Simulation summary

formula; space group; case; method; adsorption energy of the undissociated H2S molecule with the r²SCAN meta-GGA [eV]
Al1 La2 Pt6; P-3m1; (10-10) surface plane; r2SCAN; -0.82